Computed values

HSE gives Zr7C3N4 (space group Cm, monoclinic) a D(E) averaged from about 0.4 eV below to about 0.4 eV above E_F of 0.192 states/eV per atom.

r²SCAN predicts that PdPtGe (space group P4/nmm, tetragonal) has a cell parameter a of 3.860 angstrom and a cell parameter along the c axis of 6.396 angstrom.

GGA-PBEsol predicts that Cu(Ir) in Ru4Ir (space group R-3m, rhombohedral) (1 of 7 replaced) has an energy of substitution of 0.78 eV.

r²SCAN gives Na2Ba6PN (space group P-3m1, trigonal) a volume per atom of 49.1 Å³/atom.

HSE gives the (001) surface of Sc5S2 (space group C2/c) (6.2 Å film) a computed bandgap of 0.00 eV.

r²SCAN predicts that neutral V(O) (site 6 of 6) in Mg2CuTeO6 (space group P1, triclinic) (30-atom supercell) has an average nearest-neighbor outward relaxation at the defect site of 0.079 angstrom and a maximum displacement of a host atom from its unrelaxed position of 0.637 angstrom.

GGA-PBEsol predicts that La2Ga2Te2SeS (space group Pm) has a formation energy per atom of -1.22 eV per atom.

r²SCAN gives YSc2Ir3(110) surface (space group P4/mmm, tetragonal) (film thickness 9.1 Å) a work function Φ of 3.97 eV.

r²SCAN predicts that Mo4MgAl19 (space group C2, monoclinic) (dopants far apart) has a D(E) averaged from about 0.4 eV below to about 0.4 eV above E_F of 0.211 states/eV per atom and a pair interaction energy (negative = attractive) of 0.096 eV.

DFT-LDA gives CaAg2TeSe4(110) surface (space group Imma, orthorhombic) (film thickness 5.7 Å) (remark: doubtful: it includes the strain energy of another functional's geometry) a surface energy of 0.37 J/m^2.

GGA-PBEsol predicts that In(Mg) in MgYAu2 (space group P6_3/mmc, hexagonal) (1 of 8 replaced) has an energy of substitution of 0.19 eV.

MACE-MPA-0 (machine-learned potential) predicts that a neutral Te vacancy in UBiTe (space group P4/nmm) (24-atom cell, from the pure elements) has an E_form of 3.51 eV.

r²SCAN predicts that TiTeSe4O12 (space group P-1, triclinic) has a density ρ of 4.183 g/cm^3, an average nearest-neighbour interatomic distance of 1.747 angstrom, a cell parameter a of 4.817 angstrom, a unit-cell edge length b of 6.952 angstrom, a cell parameter along the c axis of 8.623 angstrom and an average distance from Te to its 6 nearest neighbors of 2.161 angstrom.

DFT-LDA gives Ca3WN3(0001) surface (space group P6_3/m, hexagonal) (film thickness 12.5 Å) a D(E) averaged from about 0.2 eV below to about 0.2 eV above E_F of 0.346 states/eV per atom.

HSE12s gives Si substituting for Ge in hexagonal MnCoGe (space group P63/mmc) (1 in 12) (remark: doubtful: the cells may be in different spin or electronic states, so their differences needn't come from the stated change) a D(E) averaged from about 0.4 eV below to about 0.4 eV above E_F of 0.286 states/eV per atom, a spin polarization ratio near the Fermi energy of -7.64 %, a net spin magnetic moment per cell of 61.62 μ_B and a largest local magnetic moment (spin contribution) of 4.088 μ_B.

HISS+SOC gives Sc3PTe(010) surface (space group P2_1/m, monoclinic) (film thickness 3.9 Å) (remark: doubtful: it includes the strain energy of another functional's geometry) a surface energy of 1.08 J/m^2.